Task: estimate the r2SCAN meta-GGA result for MgRuSn (I4mm).
Answer: volume-specific absorption cross-section σ_abs/V of a small sphere in H₂O (400–700 nm) 9.0 μm²/μm³ and volume-specific absorption cross-section σ_abs/V of a small sphere in H₂O (700–1350 nm) 1.8 μm²/μm³

Task: estimate the r2SCAN meta-GGA result for GaHf5S8 (C2/m).
Answer: volume-specific absorption cross-section σ_abs/V of a small sphere in H₂O (400–700 nm) 16 μm²/μm³ and volume-specific absorption cross-section σ_abs/V of a small sphere in H₂O (700–1350 nm) 12 μm²/μm³

Q: What does r2SCAN meta-GGA give for Ca2RhSn8 (P4/mmm)?
A: The volume-specific absorption cross-section σ_abs/V of a small sphere in H₂O (400–700 nm) is 12 μm²/μm³ and the volume-specific absorption cross-section σ_abs/V of a small sphere in H₂O (700–1350 nm) is 2.4 μm²/μm³.

Q: What does r2SCAN meta-GGA give for Ag3Au12Zn (P4/mmm, no. 123)?
A: The volume-specific absorption cross-section σ_abs/V of a small sphere in H₂O (400–700 nm) is 32 μm²/μm³ and the volume-specific absorption cross-section σ_abs/V of a small sphere in H₂O (700–1350 nm) is 0.97 μm²/μm³.

Q: What does r2SCAN meta-GGA give for Ba3Al2Si2 (Immm, no. 71)?
A: The volume-specific absorption cross-section σ_abs/V of a small sphere in H₂O (400–700 nm) is 13 μm²/μm³ and the volume-specific absorption cross-section σ_abs/V of a small sphere in H₂O (700–1350 nm) is 4.8 μm²/μm³.

Task: estimate the r2SCAN meta-GGA result for Zr3NbC2N2 (R-3m, no. 166).
Answer: volume-specific absorption cross-section σ_abs/V of a small sphere in H₂O (400–700 nm) 33 μm²/μm³ and volume-specific absorption cross-section σ_abs/V of a small sphere in H₂O (700–1350 nm) 3.3 μm²/μm³

Q: What does r2SCAN+rVV10 give for Er5Sb3 (Pnma, no. 62)?
A: The volume-specific absorption cross-section σ_abs/V of a small sphere in H₂O (400–700 nm) is 16 μm²/μm³ and the volume-specific absorption cross-section σ_abs/V of a small sphere in H₂O (700–1350 nm) is 7.8 μm²/μm³.

Q: What does r2SCAN meta-GGA give for Y2Zn5Al3 (Ibam, no. 72)?
A: The volume-specific absorption cross-section σ_abs/V of a small sphere in H₂O (400–700 nm) is 13 μm²/μm³ and the volume-specific absorption cross-section σ_abs/V of a small sphere in H₂O (700–1350 nm) is 6.4 μm²/μm³.